DFT results

Q: What does PBEsol give for a v_{Ni}^0 center (next to 8 Ir and 4 Ni) in Ir4Ni5 [I4/mmm, No. 139] (supercell of 27 atoms)?
A: The mean density of states in a window of roughly ±0.4 eV centred on EF is 1.411 states/eV per atom.

Q: What does mBEEF give for Y2Pt3CuGe4 [P-4m2]?
A: The mean density of states in a window of roughly ±0.4 eV centred on EF is 0.406 states/eV per atom.

Q: What does r2SCAN+rVV10 give for VMo2O8 [P-3m1, No. 164]?
A: The mean density of states in a window of roughly ±0.4 eV centred on EF is 0.207 states/eV per atom, the spin polarization around the Fermi energy is 99.20 % and the max. atomic spin moment ms is 0.906 μB.

Q: What does r²SCAN give for an As_{Ge} center in β-MoGe2 [I4/mmm, No. 139] (1/18 substitution)?
A: The mean density of states in a window of roughly ±0.4 eV centred on EF is 0.222 states/eV per atom.